{"compound": "monoclinic gallium oxide", "system": "point defect Mn_Ga, charge 0, spin 2, on the Ga site with 6 O at a mean 2.00 Å, about C1 symmetry, nucleus: Ga with 4 O at 1.83 to 1.87 Å, 3.31 Å from the atom with the most spin", "method": "DD-PBE0 on HSE06 geometries", "remark": "the isotropic part lacks core polarization", "⁶⁹Ga isotropic hyperfine coupling [MHz]": 8.76, "Ga-69 dipolar hyperfine constant A_dip (A∥ = A_iso + 2A_dip) [MHz]": 0.71}